Crystal  System  Method  Remark  Log10 of the rate of crossing the barrier in s⁻¹ (from the gas at 1 Torr, per free site, 200 °C)  Log10 of the rate of crossing the barrier in s⁻¹ (from the gas at 1 Torr, per free site, 300 °C)  Log10 of the rate of crossing the barrier in s⁻¹ (from the gas at 1 Torr, per free site, 400 °C)  Log10 of the rate constant of crossing the barrier in s⁻¹ (from the adsorbed state, 100 °C)  Log10 of the rate constant of crossing the barrier in s⁻¹ (from the adsorbed state, 200 °C)  Log10 of the rate constant of crossing the barrier in s⁻¹ (from the adsorbed state, 300 °C)
2×1-reconstructed silicon (100) surface with each dimer capped by one OH and one H, every OH at the same end along the row  reaction O-H* + BCl3 → O-BCl2* + HCl (first ligand exchange), in-plane supercell area of 1.18 nm²  transition-state theory on rev-vdW-DF2//r²SCAN+rVV10  r2SCAN+rVV10 missed its lab check on barriers  1.8  1.6  1.5  1.1  3.7  5.4